[r²SCAN] NaCl (space group Fm-3m), tensile loading in the [111] direction, uniaxial stress state: true stress at 15% elongation = 5.64 GPa, true stress at 17.5% elongation = 6.56 GPa, true stress at 20% elongation = 7.43 GPa
[HSE06 on r²SCAN geometries] a-In-Zn-O (cation ratio In:Zn = 1:3), O atom (bonded to 1 In and 3 Zn; 3.25 Å from the defect) at an O vacancy (charge +2; the missing O was bonded to 1 In and 3 Zn; nearest metals Zn at 2.3 Å, Zn at 2.3 Å, Zn at 2.5 Å, In at 2.5 Å and Zn at 3.1 Å) (remark: such values missed their lab check; a learned potential made the glass; includes a lasting rearrangement of the glass): ¹⁷O quadrupole coupling constant (C_Q) = 2.37 MHz
[r²SCAN ΔSCF on r²SCAN+rVV10 geometries] amorphous Al2O3 with a surface OH density of 7.2 nm⁻², surface O atom (bonded to 3 Al; accepting an H bond from O; 2.9 Å below the adsorbate-free surface's top heavy atom) beside intact adsorbed octafluorocyclobutane, surface concentration Γ = 0.90 nm⁻² (remark: its lab check passed, but had no case like this; one small patch, and a learned potential made the glass; the surface is metastable, as it has a lower form; a bond of the surface opens): O 1s binding energy (referenced to the vacuum level of the adsorbate-free surface, calibrated to one measured line) = 535.83 eV, O 1s binding energy shift relative to the substrate peak = -0.20 eV, O 1s initial-state shift vs. the substrate line = -0.28 eV, final-state term of ΔE_B(O 1s) relative to the substrate peak = 0.08 eV
[HSE06 on r²SCAN geometries] GaSb (space group F-43m), primary Ga recoil, 6.91 eV PKA bonded to 4 Sb, 144-atom supercell, 0 K, recoil along [0.34 0.92 -1], 49° from the direction to a bonded neighbor, impact parameter 1.1 Å relative to the Ga atom 4.2 Å ahead, single trajectory (remark: not checked against measurements): stored defect energy after relaxation = 4.66 eV
[LAK ΔSCF on r²SCAN geometries] amorphous In-Ga-Zn oxide (In:Ga:Zn = 2:1:3), Zn atom (neighbours O at 1.91, 1.95, 2.12, 2.24 and 2.31 Å; nearest metal Zn at 2.67 Å; 3.49 Å from the defect) at an O vacancy (charge +2; the missing O was bonded to 3 In and 1 Zn; nearest metals In at 2.3 Å, In at 2.3 Å, In at 2.4 Å, Zn at 2.8 Å and Zn at 3.3 Å) (remark: not checked against measurements; a learned potential made the glass; without the cell's charged background, about 0.2 eV higher per unit of positive charge): Zn 2p core-level shift (CLS) from the mean Zn binding energy in the pristine film = 0.27 eV
[optB88-vdW//rev-vdW-DF2] reaction Ti(N(CH3)2)2Cl2* → Ti(N(CH3)2)Cl2* + N(CH3)2* on Al-terminated Al3Ti(110) precovered with 7.1 CH3 per nm², slab cell with a surface area of 1.4 nm² (remark: the same calculation in rev-vdW-DF2 missed its lab check on clean surfaces' barriers; the layer has a lower arrangement that the search missed; the layer rearranges into a higher form than its reference, and a lower one may exist; the search may have missed a lower arrangement of the layer; the layer is metastable; only an estimate, as no saddle converged): E_a,app (from the gas-phase reactant) = 2.51 eV
[RPBE] interstitial O at the coincidence interface of IrAl(110) with O-terminated α-quartz SiO2(0001), one solute atom per 1.27 nm², matched at 10:6 surface cells, rotated by 0°, SiO2 strained by 1.4% and -0.6% (remark: not checked against measurements; an idealized interface, with no sites tried inside the SiO2; the partner has distorted; may depend strongly on the coverage): E_seg at the most stable site, relative to a bulk IrAl interstitial site (negative = bound) = -3.54 eV
[HSE06 on r²SCAN geometries] a-In–Ga–Zn–O with cation ratio In:Ga:Zn = 2:3:1, Zn atom (bonded to 4 O; 2.46 Å from the defect) at interstitial H (charge +1; as a hydroxyl; nearest metals Zn at 2.5 Å, Ga at 2.6 Å, In at 2.6 Å, In at 2.7 Å and In at 2.7 Å) (remark: such values missed their lab check; a learned potential made the glass): C_Q(⁶⁷Zn) = 24.8 MHz
[r²SCAN+rVV10] bare MgO(100) surface, band of the rock of CH3 bonded to Si (the highest in wavenumber of 3 such; 2 modes per cell) at the reacting site after the step SiMe3(NMe2) → SiMe3* + NMe2*, 1.4 nm² per periodic cell (remark: the product may have lower forms): share of the assigned vibration in the band = 62 %
[LAK on r²SCAN geometries] InGaZnO4 (amorphous, quench rate = 270 K/ps), O atom (bonded to 1 In, 1 Ga and 2 Zn; 3.82 Å from the defect) at interstitial H (charge +1; as a hydroxyl; nearest metals Ga at 2.4 Å, Zn at 2.5 Å, Ga at 3.2 Å, Ga at 3.3 Å and In at 3.4 Å) (remark: such values missed their lab check; a learned potential made the glass): ¹⁷O quadrupole coupling constant (C_Q) = 2.27 MHz
[HSE] ZrHfO4 (space group Pc), carbon–tungsten defect pair (C(O)–W(Hf)), polar orthorhombic phase, Hf and Zr in alternate (001) planes, charge -1, spin 1/2, on the O site with 1 Hf and 2 Zr at a mean 2.11 Å, about C1 symmetry, nucleus: O with 1 W at 2.02 Å, 1 Zr at 2.15 Å and 1 Hf at 2.16 Å, 2.02 Å from the atom with the most spin: smallest-magnitude principal value of the ¹⁷O hyperfine tensor = 5.54 MHz, principal component of A(¹⁷O) with the second-largest magnitude = 7.00 MHz, ¹⁷O A-tensor eigenvalue of largest magnitude = -8.79 MHz, A_iso^core(¹⁷O) = 2.59 MHz
[PBEsol on HSE06 geometries] cubic Y2O3 (space group Ia-3), Ge on Y's site next to N on O's site, charge +3, spin 1/2, on the Y site with 6 O at a mean 2.28 Å, about C1 symmetry, nucleus: O with 1 N at 1.35 Å and 3 Y at 2.42 to 2.69 Å, 1.35 Å from the atom with the most spin: ¹⁷O A_iso = -9.98 MHz, anisotropic part b of the ¹⁷O hyperfine interaction (A∥ = a_iso + 2b) = -42.0 MHz, ¹⁷O quadrupole coupling constant = -10.9 MHz, Voronoi spin population of the atom = 0.248 electrons
[LAK on r²SCAN geometries] a-Ga-Zn-O (cation ratio Ga:Zn = 5:1), O atom (bonded to 3 Ga; 2.85 Å from the defect) at an O vacancy holding one H (charge +1; as H on metal; the missing O was bonded to 3 Ga; nearest metals Ga at 1.7 Å, Ga at 2.7 Å, Ga at 2.8 Å, Ga at 3.1 Å and Ga at 3.4 Å) (remark: such values missed their lab check; a learned potential made the glass): ¹⁷O quadrupole coupling constant (C_Q) = 6.06 MHz
[r²SCAN+rVV10] bare Mo(110) slab, Br atom (bonded to 3 Mo of the surface; one of 3 alike) of reacted SiBr4 (split into BrSi (on Mo) and 3 × Br (on Mo)), surface concentration Γ = 0.89 nm⁻² (remark: other products may be lower): minimum Br–Mo bond distance to the substrate = 2.65 Å, Br-Mo bond length to surface (max) = 2.70 Å, height along the surface normal, measured from the adsorbate-free slab's topmost heavy atom = 2.1 Å
[G0W0@ωB97X-D3(BJ)//ωB97X-D3(BJ)] gaseous ScMe2, name: dimethylscandium (remark: not checked against measurements): ionization energy of occupied level 7, counted from the highest, degenerate levels grouped = 38.6 eV
[RPBE ΔSCF on r²SCAN+rVV10 geometries] bare cubic TaN(100), distorted, surface Ta atom (bonded to 5 N, and to C of the adsorbate; 2.6 Å below the adsorbate-free surface's top heavy atom) beside reacted CF (split into C (on N and Ta) and F (on Ta)), coverage 0.65 per nm² (remark: its lab check passed, but had no case like this; the thin slab distorts; the surface is metastable, as it has a lower form; the slab is probably too thin, so it may be 0.4 eV off; other products may be lower): Ta 4f7/2 binding energy shift relative to the substrate peak = -0.62 eV